We ran r2SCAN on monoclinic Nb4TaC4N (C2/m) and found that its density ρ is 9.16 g cm⁻³, its energy of cohesion is 7.65 eV per atom and its density of states at the Fermi level is 0.36 per eV per atom.